Q: What does hybrid DFT (HSE06) give for MnVW4Se12 (P1)?
A: The computed bandgap energy is 0.00 eV.

Task: estimate the r2SCAN+U result for scandium titanium oxide (ScTiO₃) (R3̄, no. 148).
Answer: computed bandgap energy 1.42 eV

Q: What does DFT (r2SCAN) give for Sr5NiPd2Zn2 (Cmcm)?
A: The computed bandgap energy is 0.00 eV.

Task: estimate the hybrid DFT (HSE06) result for Al₃AsS₃ (C222₁, no. 20).
Answer: computed bandgap energy 2.95 eV